Calculated properties

According to PBEsol ΔSCF on r²SCAN+rVV10 geometries, a Ti atom (in C6H18N3Ti; bonded to 3 N, and to 2 O of the surface) of the adsorbed product of the step O-H* + Ti(NMe2)4 → O-Ti(NMe2)3* + HNMe2 on amorphous InGaZnO4 with 6.9 OH per nm² (coverage 0.86 per nm²) (remark: not checked against measurements; one small patch, and a learned potential made the glass; the surface is metastable, as it has a lower form; the product may have lower forms; less sure for a transition metal in a compound) has a core-level Ti 2p3/2 binding-energy shift (relative to Ti bonded to 4 N in gaseous Ti(NMe2)4) of 0.40 eV.
At the PBEsol level, CaAu5 (F-43m) (r2SCAN structure) shows a Sharvin conductance per unit area through the (001) plane of 0.374 ×10¹⁵ S/m², a Sharvin conductance per unit area through the (110) plane of 0.378 ×10¹⁵ S/m² and a Sharvin conductance per unit area through the (111) plane of 0.381 ×10¹⁵ S/m².